Simulation summary

r2SCAN+rVV10 gives ZnGaAlTe2Se2 (space group P1) a bulk modulus B of 41 GPa.